{"formula": "tetragonal Sr3O(CO4)", "sg": "I4/mcm, No. 140", "case": "point defect La_{Sr}, site 8h at 0.18 0.68 0", "xc": "r²SCAN with HSE06 band edges", "remark": "further charges may be stable", "N_unpaired (q = +1)": 0.00, "N_unpaired (q = 0)": 1}
{"formula": "rhombohedral LaAlO3", "sg": "R-3c, No. 167", "case": "point defect Vac_{O}", "xc": "r²SCAN with HSE06 band edges", "remark": "further charges may be stable", "N_unpaired (q = +2)": 0.00, "N_unpaired (q = +1)": 1, "N_unpaired (q = 0)": 0.00}
{"formula": "orthorhombic MgCdTe2", "sg": "Pmn21, No. 31", "case": "point defect Ni_{Mg}", "xc": "r²SCAN+rVV10 with HSE06 band edges", "N_unpaired (q = +1)": 3, "N_unpaired (q = 0)": 2, "N_unpaired (q = -1)": 1}
{"formula": "orthorhombic Mg5(BO3)3F", "sg": "Pnma, No. 62", "case": "point defect Vac_{F}", "xc": "r²SCAN with HSE06 band edges", "N_unpaired (q = +1)": 0.00, "N_unpaired (q = 0)": 1, "N_unpaired (q = -1)": 0.00}
{"formula": "M'-YTaO4", "sg": "P2/c", "case": "Ta vacancy", "xc": "r²SCAN with HSE06 band edges", "N_unpaired (q = +3)": 0.00, "N_unpaired (q = +2)": 1, "N_unpaired (q = +1)": 0.00, "N_unpaired (q = 0)": 1, "N_unpaired (q = -1)": 0.00, "N_unpaired (q = -5)": 0.00}
{"formula": "Ba2ZnMoO6", "sg": "Fm-3m", "case": "Mo vacancy", "xc": "r²SCAN with HSE06 band edges", "N_unpaired (q = -2)": 0.00, "N_unpaired (q = -6)": 0.00}
{"formula": "orthorhombic Zn2GaO2N", "sg": "Cmc21, No. 36", "case": "point defect N_{O}", "xc": "r²SCAN with HSE06 band edges", "N_unpaired (q = 0)": 1, "N_unpaired (q = -1)": 0.00}
{"formula": "Bi2MgO4", "sg": "C2/m", "case": "Cl on O's site, site 4i at 0.38 0 0.55", "xc": "r²SCAN with HSE06 band edges", "N_unpaired (q = +1)": 0.00, "N_unpaired (q = 0)": 1, "N_unpaired (q = -1)": 0.00}
{"formula": "monoclinic Ca2Zr3O8", "sg": "C2/m, No. 12", "case": "point defect Vac_{O}, site 4i at 0.4 0 0.57", "xc": "r²SCAN with HSE06 band edges", "remark": "further charges may be stable", "N_unpaired (q = +2)": 0.00, "N_unpaired (q = +1)": 1, "N_unpaired (q = 0)": 0.00}
{"formula": "CdZnSe2", "sg": "P-4m2", "case": "Ni on Zn's site", "xc": "r²SCAN+rVV10 with HSE06 band edges", "N_unpaired (q = +1)": 3, "N_unpaired (q = 0)": 2, "N_unpaired (q = -1)": 1}
{"formula": "KGeO(PO4)", "sg": "Pna21", "case": "interstitial K", "xc": "r²SCAN with HSE06 band edges", "remark": "further charges may be stable", "N_unpaired (q = +1)": 0.00, "N_unpaired (q = 0)": 1}
{"formula": "triclinic La4Zr3O12", "sg": "P1, No. 1", "case": "point defect Zr_{i}", "xc": "r²SCAN with HSE06 band edges", "N_unpaired (q = +4)": 0.00, "N_unpaired (q = +3)": 1, "N_unpaired (q = +2)": 2, "N_unpaired (q = +1)": 3, "N_unpaired (q = 0)": 2, "N_unpaired (q = -1)": 1}
{"formula": "tetragonal Ag2BeSnSe4", "sg": "I-4, No. 82", "case": "point defect F_{Se}", "xc": "r²SCAN+rVV10 with HSE06 band edges", "N_unpaired (q = +1)": 0.00, "N_unpaired (q = 0)": 1, "N_unpaired (q = -1)": 0.00}
{"formula": "15R-ZnS", "case": "point defect Zn_{S}, site 3a at 0 0 0.32", "xc": "r²SCAN with HSE06 band edges", "remark": "further charges may be stable", "N_unpaired (q = +2)": 0.00, "N_unpaired (q = +1)": 1, "N_unpaired (q = 0)": 0.00, "N_unpaired (q = -1)": 1, "N_unpaired (q = -2)": 0.00}
{"formula": "tetragonal Ca2ZnN2", "sg": "I4/mmm, No. 139", "case": "point defect Zn_{N}", "xc": "r²SCAN with HSE06 band edges", "remark": "further charges may be stable", "N_unpaired (q = +3)": 0.00, "N_unpaired (q = +1)": 0.00, "N_unpaired (q = 0)": 1}
{"formula": "YOF", "sg": "P21/c", "case": "Hf on Y's site", "xc": "r²SCAN with HSE06 band edges", "N_unpaired (q = +1)": 0.00, "N_unpaired (q = 0)": 1, "N_unpaired (q = -1)": 0.00}
{"formula": "rhombohedral K3Au3Sb2", "sg": "R-3m, No. 166", "case": "point defect Vac_{Au}", "xc": "r²SCAN+rVV10 with HSE06 band edges", "N_unpaired (q = +1)": 0.00, "N_unpaired (q = 0)": 1, "N_unpaired (q = -1)": 0.00}
{"formula": "WMoSe4", "sg": "P-6m2", "case": "W vacancy", "xc": "r²SCAN+rVV10 with HSE06 band edges", "N_unpaired (q = 0)": 2, "N_unpaired (q = -1)": 3, "N_unpaired (q = -2)": 0.00}
{"formula": "orthorhombic CaSnO3", "sg": "Pnma, No. 62", "case": "point defect Sn_{Ca}", "xc": "r²SCAN with HSE06 band edges", "N_unpaired (q = +2)": 0.00, "N_unpaired (q = +1)": 1, "N_unpaired (q = 0)": 0.00}
{"formula": "trigonal Mg2SiO4", "sg": "P-3m1, No. 164", "case": "point defect Si_{i}", "xc": "r²SCAN with HSE06 band edges", "remark": "further charges may be stable", "N_unpaired (q = +4)": 0.00, "N_unpaired (q = +2)": 0.00, "N_unpaired (q = +1)": 1, "N_unpaired (q = 0)": 0.00}
{"formula": "orthorhombic MgSe2O5", "sg": "Pbcn, No. 60", "case": "point defect H_{i}", "xc": "r²SCAN with HSE06 band edges", "N_unpaired (q = +1)": 0.00, "N_unpaired (q = 0)": 1, "N_unpaired (q = -1)": 0.00}
{"formula": "Ca2Al2Hf2O9", "sg": "Pbcn", "case": "Hf on Al's site", "xc": "r²SCAN with HSE06 band edges", "N_unpaired (q = +1)": 0.00, "N_unpaired (q = 0)": 1, "N_unpaired (q = -1)": 0.00, "N_unpaired (q = -2)": 1, "N_unpaired (q = -3)": 0.00}
{"formula": "orthorhombic BaV2O6", "sg": "C222, No. 21", "case": "point defect Va_{Ba}, site 2a at 0 0 0", "xc": "r²SCAN with HSE06 band edges", "remark": "further charges may be stable", "N_unpaired (q = +3)": 1, "N_unpaired (q = 0)": 0.00, "N_unpaired (q = -2)": 0.00}
{"formula": "orthorhombic SrTeO4", "sg": "Pbcn, No. 60", "case": "point defect Vac_{O}, site 8d at 0.21 0.33 0.13", "xc": "r²SCAN with HSE06 band edges", "remark": "further charges may be stable", "N_unpaired (q = +2)": 0.00, "N_unpaired (q = +1)": 1, "N_unpaired (q = 0)": 0.00}
{"formula": "monoclinic Ag2SO3", "sg": "P21/c, No. 14", "case": "point defect Cd_{Ag}, site 4e at 0.37 0.11 0.56", "xc": "r²SCAN with HSE06 band edges", "N_unpaired (q = +1)": 0.00, "N_unpaired (q = 0)": 1, "N_unpaired (q = -1)": 0.00}
{"formula": "tetragonal MgZnSe2", "sg": "P-4m2, No. 115", "case": "point defect Vac_{Se}", "xc": "r²SCAN+rVV10 with HSE06 band edges", "N_unpaired (q = +2)": 0.00, "N_unpaired (q = 0)": 0.00, "N_unpaired (q = -1)": 1}
{"formula": "Cu2Al2TeS3", "sg": "C2", "case": "Te vacancy", "xc": "r²SCAN with HSE06 band edges", "N_unpaired (q = +2)": 0.00, "N_unpaired (q = 0)": 0.00, "N_unpaired (q = -1)": 1, "N_unpaired (q = -2)": 0.00}
{"formula": "tetragonal InAlP2", "sg": "P-4m2, No. 115", "case": "point defect P_{i}", "xc": "r²SCAN with HSE06 band edges", "N_unpaired (q = +1)": 0.00, "N_unpaired (q = 0)": 1, "N_unpaired (q = -1)": 0.00}
{"formula": "K4GeSe4", "sg": "P-43n", "case": "Se on Ge's site, site 2a at 0 0 0", "xc": "r²SCAN+rVV10 with HSE06 band edges", "N_unpaired (q = +1)": 1, "N_unpaired (q = 0)": 0.00, "N_unpaired (q = -1)": 1, "N_unpaired (q = -2)": 0.00}
{"formula": "1:2 ordered perovskite Ba3MgTa2O9", "case": "point defect Li_{Mg}", "xc": "r²SCAN with HSE06 band edges", "N_unpaired (q = +2)": 1, "N_unpaired (q = +1)": 0.00, "N_unpaired (q = 0)": 1, "N_unpaired (q = -1)": 0.00}
{"formula": "tetragonal RuIn3", "sg": "P42/mnm, No. 136", "case": "point defect Sn_{In}, site 8j at 0.34 0.34 0.26", "xc": "r²SCAN with HSE06 band edges", "N_unpaired (q = +1)": 0.00, "N_unpaired (q = 0)": 1}
{"formula": "monoclinic GeSiS3", "sg": "P21/c, No. 14", "case": "point defect S_{Si}", "xc": "r²SCAN+rVV10 with HSE06 band edges", "N_unpaired (q = +2)": 0.00, "N_unpaired (q = +1)": 1, "N_unpaired (q = 0)": 0.00, "N_unpaired (q = -1)": 1, "N_unpaired (q = -2)": 0.00, "N_unpaired (q = -3)": 1}